DFT results

At the DFT-r2SCAN level, Fe3 Sc1 [R-3m] shows a nearest neighbours (Fe–Fe) of 2.43 Å and a nearest neighbours (Sc–Fe) of 2.88 Å.
According to DFT-r2SCAN, Mo8 Ta1 Ti3 [Immm] has a calculated band gap of 0.0 eV.